| compound | symmetry | case | measured | theory | remark | result |
|---|---|---|---|---|---|---|
| B2 AuZn | - | - | - | AM05 | - | density of states within about 0.2 eV of the Fermi level 0.242 states/eV per atom; mean Fermi velocity 15.12 10⁵ m/s |
| PdNiGeSi | Pm | - | - | DFT-LDA | doubtful: it includes the strain energy of another functional's geometry | formation energy -0.47 eV per atom |
| MoB4 | Immm | - | MoB4 (hexagonal): density 6.18 g/cm³ (theoretical density from lattice) | DFT (r2SCAN) | - | density 5.432 g/cm³; mean distance to the nearest neighbour 1.861 Å; lattice constant a 2.966 Å; lattice constant b 4.976 Å; lattice constant c 5.765 Å; mean distance from the Mo site to its 12 nearest neighbours 2.282 Å |
| Ga5AlAs6 | R3 | - | - | GFN1-xTB (tight binding) | - | shear modulus (Hill average) 29.21 GPa; Young's modulus (Hill average) 74.44 GPa; elastic constant C11 98.60 GPa; elastic constant C12 38.47 GPa; elastic constant C13 25.68 GPa; elastic constant C33 117.7 GPa |
| Mo2SSe2Te | Cm | uniaxial strain ε = +2.4% along [001] | - | r2SCAN+D3(BJ) | - | longest distance from Te to its first shell of neighbours 2.712 Å; mean transverse strain -0.467 % |
| Ni3GeSi2 | Pm | - | - | SevenNet-0 (machine-learned potential) | - | shear modulus (Hill average) 32.79 GPa; Young's modulus (Hill average) 92.63 GPa; Poisson's ratio (Hill average) 0.413; longitudinal speed of sound in a polycrystal 5.662 km/s; transverse speed of sound in a polycrystal 2.183 km/s; elastic Debye temperature 319.6 K |
| cubic cesium triiodogermanate | - | - | - | MACE-MPA-0 (machine-learned potential) | - | energy relative to the P4/mbm structure 0.00 meV/atom |
| Hf2ZrS6 | R-3 | -1% biaxial strain in the (0001) plane | - | SevenNet-0+D3(BJ) (machine-learned potential) | - | volume 21.3 Å³ per atom |
| SnGeTe2 | P4/mmm | (100) in-plane biaxial strain of +2% | - | DFT (PBE) | - | volume 31.5 Å³ per atom |
| ZrGe2SiO8 | C2 | (001) in-plane biaxial strain of -3% | - | DFT (PBE) | - | volume 16.6 Å³ per atom |
| NaLiTaNbO6 | C2 | (100) in-plane biaxial strain of +1% | - | DFT (PBE) | doubtful | mean electron effective mass 3.17 electron masses |
| γ-tungstia | - | - | - | DFT (PBEsol) | doubtful | hole mass (harmonic mean over directions) 1.844 m_e |
| B4AlSbAs4 | Cm | +4.5% [010]/[001] shear strain | - | HSE06@PBE | - | calculated smallest direct gap 1.541 eV |
| Na4LiH5 | I4/mmm | - | - | DFT (PBE) | - | elastic constant C13 13.35 GPa; elastic constant C33 46.74 GPa; elastic constant C44 24.50 GPa |
| Ge6SeTe5 | Cm | +1% biaxial strain in the (001) plane | - | HSE06@PBE | - | calculated smallest direct gap 1.027 eV |
| 2H-BaMnO3 | P63/mmc | spins ferromagnetic | BaMnO3 (BaNiO3 type, P63/mmc): a = 5.7, c = 4.8 Å (low-temperature form); BaMnO3 (β, hexagonal, P63/mmc): density 6.11 g/cm³ (X-ray density) | DFT (PBE) | - | lattice constant a 5.773 Å; lattice constant c 4.926 Å; density 5.612 g/cm³; mean distance to the nearest neighbour 2.117 Å |